DFT results

We ran r2SCAN+rVV10 on a single Pt adatom at a close-packed step on the Cu(100) surface (remark: this method missed its lab check on metal adatoms) and found that its adsorption energy at the step's foot, from the free atom (negative if bound) is -5.952 eV.